Formula & System & Method & Remark & Result \\
\hline
β-phase Si3N4 (0001) surface with areal densities of 6.0 NH2/nm² and 6.0 NH/nm² & band of the symmetric N-H stretch of weakly hydrogen-bonded NH2 bonded to Si (2 modes per cell) at the reacting site before the step N-H* + SiMe2(NMe2)2 → N-SiMe2(NMe2)* + HNMe2, simulation cell of 1.5 nm² & r²SCAN+rVV10 & not checked against measurements & infrared intensity (per cell, field normal to the surface) 0.0 km/mol \\
Si(100)-(2×1), with one NH2 and one H on each dimer, and every NH2 on the same side of the row & band of the Si-N stretch of NH2 bonded to Si (mixed with the motion of the slab's own bonds; one mode per cell) at the reacting site before the step N-H* + SiMe3(NMe2) → N-SiMe3* + HNMe2, 1.2 nm² cell & DFT-PBEsol & not checked against measurements & infrared intensity (per cell, field normal to the surface) 10 km/mol \\
amorphous Si2N2O with 1.7 NH2, 3.4 OH and 3.4 NH per nm² & band of the N-H stretch of NH bonded to two Si (2 modes per cell), 1.2 nm² cell & DFT-PBEsol & not checked against measurements; one small patch, and a learned potential made the glass; rough, from few k-points & infrared intensity (per cell, summed over both in-plane directions) 480 km/mol \\
amorphous SiO2 with 4.1 OH/nm² & band of the symmetric C-H stretch of CH2 bonded to two C (mixed with the symmetric C-H stretch of CH3 bonded to O; one mode per cell) at the reacting site after the step O-H* + Si(nPr)(OMe)3 → O-Si(nPr)(OMe)2* + MeOH, simulation cell of 1.5 nm² & rev-vdW-DF2 & not checked against measurements; one small patch, and a learned potential made the glass; the product may have lower forms & infrared intensity (per cell, field normal to the surface) 7.0 km/mol \\
hydroxylated α-Al2O3(0001) with a bridging OH density of 15.3 nm⁻² & band of the bend of OH bonded to two Al (mixed with the Al-O stretch of OH bonded to two Al; the 5th highest in wavenumber of 5 such; 2 modes per cell) at the reacting site after the step O-H* + MoCl5 → O-MoCl4* + HCl, simulation cell of 1.4 nm² & r²SCAN+rVV10 & not checked against measurements; the product may have lower forms; less sure, as it couples to atoms that were held & infrared intensity (per cell, field normal to the surface) 22 km/mol \\
Ge(100)-(2×1), with one H on each dimer atom & band of the antisymmetric deformation of CH3 bonded to N (mixed with the antisymmetric deformation of CH3 bonded to C; scissor of CH2 bonded to C and N; the higher in wavenumber of 2 such; 4 modes per cell) at the reacting site after the step Ge-H* + Hf(NEtMe)4 → Ge-Hf(NEtMe)3* + HNEtMe, 1.3 nm² cell & r²SCAN+rVV10 & not checked against measurements; this method's intensities are noisy on Si and Ge, and weak ones by twofold or more; the product may have lower forms & infrared intensity (per cell, field normal to the surface) 8.8 km/mol \\
GaN(0001), with OH on three in four of the top Ga atoms and H2O on the rest & band of the torsion of OH bonded to Ga (mixed with the Ga-O stretch of OH2 bonded to Ga; the 3rd highest in wavenumber of 4 such; 2 modes per cell), 1.0 nm² cell & DFT-PBEsol & not checked against measurements; the slab has an unscreened polarization field; rough, from few k-points & infrared intensity (per cell, summed over both in-plane directions) 140 km/mol \\
pristine Ru(0001) & band of the in-plane vibration of H bonded to three Ru (the higher in wavenumber of 2 such; one mode per cell) at the reacting site after the step NH3 → NH2* + H* (NH3 dissociates at a bond to H), simulation cell of 1.0 nm² & r²SCAN+rVV10 & not checked against measurements; the product may have lower forms & infrared intensity (per cell, field normal to the surface) 0.3 km/mol \\